Calculated properties

With r²SCAN + spin-orbit coupling, we obtain for free carriers (electrons) in strontium selenite (SrSeO3) (Pnma, orthorhombic) a Seebeck coefficient at 300 K (doping 1e+18 per cm³) of -718 μV/K, a Seebeck coefficient at 300 K (doping 1e+19 per cm³) of -520 μV/K, a Seebeck coefficient at 300 K (doping 1e+20 per cm³) of -321 μV/K and a Seebeck coefficient at 300 K (doping 1e+21 per cm³) of -123 μV/K.
With r²SCAN + spin-orbit coupling, we obtain for free carriers (electrons) in antimony pentoxide (Sb2O5) (C2/c, monoclinic) a Seebeck coefficient at 300 K (doping 1e+18 per cm³) of -319 μV/K, a Seebeck coefficient at 300 K (doping 1e+19 per cm³) of -141 μV/K and a Seebeck coefficient at 300 K (doping 1e+20 per cm³) of -38 μV/K.
Calculations on positive charge carriers (holes) in LaMg2TaN4 (Pmn2_1, orthorhombic) with r²SCAN + spin-orbit coupling yield a Seebeck coefficient at 300 K (doping 1e+18 per cm³) of 638 μV/K, a Seebeck coefficient at 300 K (doping 1e+19 per cm³) of 440 μV/K, a Seebeck coefficient at 300 K (doping 1e+20 per cm³) of 247 μV/K and a Seebeck coefficient at 300 K (doping 1e+21 per cm³) of 88 μV/K.
Calculations on positive charge carriers (holes) in In2GaAs3 (I-4m2, tetragonal) with HSE06 + spin-orbit coupling yield a Seebeck coefficient at 300 K (doping 1e+18 per cm³) of 397 μV/K, a Seebeck coefficient at 300 K (doping 1e+19 per cm³) of 228 μV/K, a Seebeck coefficient at 300 K (doping 1e+20 per cm³) of 97 μV/K and a Seebeck coefficient at 300 K (doping 1e+21 per cm³) of 39 μV/K.
With HSE06 + spin-orbit coupling, we obtain for electrons in LiB13C2 (Imma) a Seebeck coefficient at 300 K (doping 1e+18 per cm³) of -558 μV/K, a Seebeck coefficient at 300 K (doping 1e+19 per cm³) of -361 μV/K, a Seebeck coefficient at 300 K (doping 1e+20 per cm³) of -176 μV/K and a Seebeck coefficient at 300 K (doping 1e+21 per cm³) of -55 μV/K.
With HSE06 + spin-orbit coupling, we obtain for free carriers (electrons) in Sr2Sc2(B2O5)(BO3)2 (P-1, triclinic) (remark: The electrons are so heavy that they may hop rather than move in bands, which the calculation assumes) a Seebeck coefficient at 300 K (doping 1e+18 per cm³) of -727 μV/K, a Seebeck coefficient at 300 K (doping 1e+19 per cm³) of -529 μV/K, a Seebeck coefficient at 300 K (doping 1e+20 per cm³) of -332 μV/K and a Seebeck coefficient at 300 K (doping 1e+21 per cm³) of -140 μV/K.
With HSE06 + spin-orbit coupling, we obtain for positive charge carriers (holes) in C6H10CdCl4N2 (P2_1/c, monoclinic) a Seebeck coefficient at 300 K (doping 1e+18 per cm³) of 532 μV/K, a Seebeck coefficient at 300 K (doping 1e+19 per cm³) of 337 μV/K, a Seebeck coefficient at 300 K (doping 1e+20 per cm³) of 164 μV/K and a Seebeck coefficient at 300 K (doping 1e+21 per cm³) of 68 μV/K.
With HSE06 + spin-orbit coupling, we obtain for free carriers (electrons) in bismuth telluride (Bi2Te3) (C2/m, monoclinic) a Seebeck coefficient at 300 K (doping 1e+18 per cm³) of -240 μV/K, a Seebeck coefficient at 300 K (doping 1e+19 per cm³) of -182 μV/K, a Seebeck coefficient at 300 K (doping 1e+20 per cm³) of -57 μV/K and a Seebeck coefficient at 300 K (doping 1e+21 per cm³) of -13 μV/K.
Calculations on holes in PbGe(PO4)2 (C2/c) with HSE06 + spin-orbit coupling yield a Seebeck coefficient at 300 K (doping 1e+18 per cm³) of 646 μV/K, a Seebeck coefficient at 300 K (doping 1e+19 per cm³) of 449 μV/K, a Seebeck coefficient at 300 K (doping 1e+20 per cm³) of 261 μV/K and a Seebeck coefficient at 300 K (doping 1e+21 per cm³) of 115 μV/K.
With r²SCAN + spin-orbit coupling, we obtain for free carriers (electrons) in olivine-type lithium magnesium phosphate a Seebeck coefficient at 300 K (doping 1e+18 per cm³) of -408 μV/K, a Seebeck coefficient at 300 K (doping 1e+19 per cm³) of -217 μV/K and a Seebeck coefficient at 300 K (doping 1e+20 per cm³) of -70 μV/K.
With HSE06 + spin-orbit coupling, we obtain for positive charge carriers (holes) in silver indium sulfide (AgInS2) (R-3m, rhombohedral) a Seebeck coefficient at 300 K (doping 1e+18 per cm³) of 677 μV/K, a Seebeck coefficient at 300 K (doping 1e+19 per cm³) of 479 μV/K, a Seebeck coefficient at 300 K (doping 1e+20 per cm³) of 280 μV/K and a Seebeck coefficient at 300 K (doping 1e+21 per cm³) of 91 μV/K.
Calculations on positive charge carriers (holes) in Zn2(AsO4)(OH) (P-1, triclinic) with r²SCAN + spin-orbit coupling yield a Seebeck coefficient at 300 K (doping 1e+18 per cm³) of 726 μV/K, a Seebeck coefficient at 300 K (doping 1e+19 per cm³) of 528 μV/K, a Seebeck coefficient at 300 K (doping 1e+20 per cm³) of 330 μV/K and a Seebeck coefficient at 300 K (doping 1e+21 per cm³) of 142 μV/K.
Calculations on holes in Pd(AsF6)2 (P-1) with r²SCAN + spin-orbit coupling (remark: The undoped crystal's own electrons and holes change the coefficient by 10 μV/K or more up to 10¹⁹ per cm³ at 600 K and up to 10²⁰ at 900 K, and the second set's often at heavier doping and lower temperature too. Those values, of which some even have their sign reversed, hang on the gap, and on giving electrons and holes the same relaxation time. r2SCAN usually makes a gap too narrow. HSE06 gives these bands a gap of 2.97 eV; The holes are so heavy that they may hop rather than move in bands, which the calculation assumes) yield a Seebeck coefficient at 300 K (doping 1e+18 per cm³) of 799 μV/K, a Seebeck coefficient at 300 K (doping 1e+19 per cm³) of 600 μV/K, a Seebeck coefficient at 300 K (doping 1e+20 per cm³) of 401 μV/K and a Seebeck coefficient at 300 K (doping 1e+21 per cm³) of 196 μV/K.
With r²SCAN + spin-orbit coupling, we obtain for free carriers (electrons) in antimony selenoiodide (SbSeI) (Pnma, orthorhombic) a Seebeck coefficient at 300 K (doping 1e+18 per cm³) of -506 μV/K, a Seebeck coefficient at 300 K (doping 1e+19 per cm³) of -310 μV/K, a Seebeck coefficient at 300 K (doping 1e+20 per cm³) of -132 μV/K and a Seebeck coefficient at 300 K (doping 1e+21 per cm³) of -19 μV/K.
With r²SCAN + spin-orbit coupling, we obtain for free carriers (electrons) in LaBi5O9 (Cm, monoclinic) a Seebeck coefficient at 300 K (doping 1e+18 per cm³) of -575 μV/K, a Seebeck coefficient at 300 K (doping 1e+19 per cm³) of -377 μV/K, a Seebeck coefficient at 300 K (doping 1e+20 per cm³) of -181 μV/K and a Seebeck coefficient at 300 K (doping 1e+21 per cm³) of -37 μV/K.
With HSE06 + spin-orbit coupling, we obtain for electrons in wurtzite GaP (P63mc) a Seebeck coefficient at 300 K (doping 1e+18 per cm³) of -605 μV/K, a Seebeck coefficient at 300 K (doping 1e+19 per cm³) of -409 μV/K, a Seebeck coefficient at 300 K (doping 1e+20 per cm³) of -225 μV/K and a Seebeck coefficient at 300 K (doping 1e+21 per cm³) of -72 μV/K.
With HSE06 + spin-orbit coupling, we obtain for free carriers (electrons) in thorium nitride chloride (ThNCl) (P4/nmm, tetragonal) a Seebeck coefficient at 300 K (doping 1e+18 per cm³) of -432 μV/K, a Seebeck coefficient at 300 K (doping 1e+19 per cm³) of -238 μV/K and a Seebeck coefficient at 300 K (doping 1e+20 per cm³) of -83 μV/K.
Calculations on electrons in CsCeCuS3 (Cmcm) with r²SCAN + spin-orbit coupling (remark: The undoped crystal's own electrons and holes change the coefficient by 10 μV/K or more up to 10¹⁹ per cm³ at 600 K and up to 10²⁰ at 900 K, and the second set's often at heavier doping and lower temperature too. Those values, of which some even have their sign reversed, hang on the gap, and on giving electrons and holes the same relaxation time. r2SCAN usually makes a gap too narrow. HSE06 gives these bands a gap of 1.69 eV; The electrons are so heavy that they may hop rather than move in bands, which the calculation assumes) yield a Seebeck coefficient at 300 K (doping 1e+18 per cm³) of -808 μV/K, a Seebeck coefficient at 300 K (doping 1e+19 per cm³) of -609 μV/K, a Seebeck coefficient at 300 K (doping 1e+20 per cm³) of -411 μV/K and a Seebeck coefficient at 300 K (doping 1e+21 per cm³) of -208 μV/K.
Calculations on electrons in Sr2ZnO3 (Pnma) with r²SCAN + spin-orbit coupling yield a Seebeck coefficient at 300 K (doping 1e+18 per cm³) of -358 μV/K, a Seebeck coefficient at 300 K (doping 1e+19 per cm³) of -172 μV/K and a Seebeck coefficient at 300 K (doping 1e+20 per cm³) of -51 μV/K.
With r²SCAN + spin-orbit coupling, we obtain for positive charge carriers (holes) in InSeS (P2_1/c, monoclinic) a Seebeck coefficient at 300 K (doping 1e+18 per cm³) of 583 μV/K, a Seebeck coefficient at 300 K (doping 1e+19 per cm³) of 385 μV/K, a Seebeck coefficient at 300 K (doping 1e+20 per cm³) of 192 μV/K and a Seebeck coefficient at 300 K (doping 1e+21 per cm³) of 69 μV/K.
Calculations on positive charge carriers (holes) in Li2PdF6 (P4_2/mnm, tetragonal) with r²SCAN + spin-orbit coupling (remark: The holes are so heavy that they may hop rather than move in bands, which the calculation assumes) yield a Seebeck coefficient at 300 K (doping 1e+18 per cm³) of 787 μV/K, a Seebeck coefficient at 300 K (doping 1e+19 per cm³) of 589 μV/K, a Seebeck coefficient at 300 K (doping 1e+20 per cm³) of 390 μV/K and a Seebeck coefficient at 300 K (doping 1e+21 per cm³) of 194 μV/K.
Calculations on positive charge carriers (holes) in Cu2CdSiTe2S2 (C2, monoclinic) with HSE06 + spin-orbit coupling yield a Seebeck coefficient at 300 K (doping 1e+18 per cm³) of 402 μV/K, a Seebeck coefficient at 300 K (doping 1e+19 per cm³) of 215 μV/K, a Seebeck coefficient at 300 K (doping 1e+20 per cm³) of 93 μV/K and a Seebeck coefficient at 300 K (doping 1e+21 per cm³) of 71 μV/K.
Calculations on positive charge carriers (holes) in Cu2SiO3 (Cmc2_1, orthorhombic) with r²SCAN + spin-orbit coupling yield a Seebeck coefficient at 300 K (doping 1e+18 per cm³) of 636 μV/K, a Seebeck coefficient at 300 K (doping 1e+19 per cm³) of 439 μV/K, a Seebeck coefficient at 300 K (doping 1e+20 per cm³) of 251 μV/K and a Seebeck coefficient at 300 K (doping 1e+21 per cm³) of 122 μV/K.
Calculations on free carriers (electrons) in neodymium oxybromide (NdOBr) (P4/nmm, tetragonal) with r²SCAN + spin-orbit coupling yield a Seebeck coefficient at 300 K (doping 1e+18 per cm³) of -673 μV/K, a Seebeck coefficient at 300 K (doping 1e+19 per cm³) of -475 μV/K, a Seebeck coefficient at 300 K (doping 1e+20 per cm³) of -283 μV/K and a Seebeck coefficient at 300 K (doping 1e+21 per cm³) of -110 μV/K.
Calculations on electrons in Rb2NaHoF6 (I4/m) with r²SCAN + spin-orbit coupling yield a Seebeck coefficient at 300 K (doping 1e+18 per cm³) of -406 μV/K, a Seebeck coefficient at 300 K (doping 1e+19 per cm³) of -215 μV/K and a Seebeck coefficient at 300 K (doping 1e+20 per cm³) of -69 μV/K.
Calculations on holes in Zn5SeS4 (P3m1) with HSE06 + spin-orbit coupling yield a Seebeck coefficient at 300 K (doping 1e+18 per cm³) of 379 μV/K, a Seebeck coefficient at 300 K (doping 1e+19 per cm³) of 186 μV/K, a Seebeck coefficient at 300 K (doping 1e+20 per cm³) of 71 μV/K and a Seebeck coefficient at 300 K (doping 1e+21 per cm³) of 25 μV/K.
With HSE06 + spin-orbit coupling, we obtain for positive charge carriers (holes) in Ba2Sc2(B2O5)(BO3)2 (C2/c, monoclinic) a Seebeck coefficient at 300 K (doping 1e+18 per cm³) of 675 μV/K, a Seebeck coefficient at 300 K (doping 1e+19 per cm³) of 477 μV/K, a Seebeck coefficient at 300 K (doping 1e+20 per cm³) of 280 μV/K and a Seebeck coefficient at 300 K (doping 1e+21 per cm³) of 96 μV/K.
With r²SCAN + spin-orbit coupling, we obtain for positive charge carriers (holes) in LiDyS2 (R-3m, rhombohedral) a Seebeck coefficient at 300 K (doping 1e+18 per cm³) of 574 μV/K, a Seebeck coefficient at 300 K (doping 1e+19 per cm³) of 376 μV/K, a Seebeck coefficient at 300 K (doping 1e+20 per cm³) of 179 μV/K and a Seebeck coefficient at 300 K (doping 1e+21 per cm³) of 53 μV/K.
Calculations on positive charge carriers (holes) in LiSAF (LiSrAlF6) (P-31c, trigonal) with r²SCAN + spin-orbit coupling (remark: The holes are so heavy that they may hop rather than move in bands, which the calculation assumes) yield a Seebeck coefficient at 300 K (doping 1e+18 per cm³) of 868 μV/K, a Seebeck coefficient at 300 K (doping 1e+19 per cm³) of 670 μV/K, a Seebeck coefficient at 300 K (doping 1e+20 per cm³) of 472 μV/K and a Seebeck coefficient at 300 K (doping 1e+21 per cm³) of 277 μV/K.
Calculations on holes in YBiO4 (P21/c) with r²SCAN + spin-orbit coupling (remark: The undoped crystal's own electrons and holes change the coefficient by 10 μV/K or more up to 10¹⁸ per cm³ at 900 K, and the second set's often at heavier doping and lower temperature too. Those values hang on the gap, and on giving electrons and holes the same relaxation time. r2SCAN usually makes a gap too narrow. HSE06 gives these bands a gap of 2.29 eV; The holes are so heavy that they may hop rather than move in bands, which the calculation assumes) yield a Seebeck coefficient at 300 K (doping 1e+18 per cm³) of 728 μV/K, a Seebeck coefficient at 300 K (doping 1e+19 per cm³) of 530 μV/K, a Seebeck coefficient at 300 K (doping 1e+20 per cm³) of 332 μV/K and a Seebeck coefficient at 300 K (doping 1e+21 per cm³) of 140 μV/K.
Calculations on positive charge carriers (holes) in K2NaInAs2 (Ibam, orthorhombic) with r²SCAN + spin-orbit coupling (remark: The undoped crystal's own electrons and holes change the coefficient by 10 μV/K or more up to 10¹⁸ per cm³ at 900 K, and the second set's often at heavier doping and lower temperature too. Those values hang on the gap, and on giving electrons and holes the same relaxation time. r2SCAN usually makes a gap too narrow. HSE06 gives these bands a gap of 1.37 eV) yield a Seebeck coefficient at 300 K (doping 1e+18 per cm³) of 557 μV/K, a Seebeck coefficient at 300 K (doping 1e+19 per cm³) of 360 μV/K, a Seebeck coefficient at 300 K (doping 1e+20 per cm³) of 169 μV/K and a Seebeck coefficient at 300 K (doping 1e+21 per cm³) of 46 μV/K.
With HSE06 + spin-orbit coupling, we obtain for holes in GeSb2Se4 (R-3m) a Seebeck coefficient at 300 K (doping 1e+18 per cm³) of 277 μV/K, a Seebeck coefficient at 300 K (doping 1e+19 per cm³) of 122 μV/K, a Seebeck coefficient at 300 K (doping 1e+20 per cm³) of 95 μV/K and a Seebeck coefficient at 300 K (doping 1e+21 per cm³) of 37 μV/K.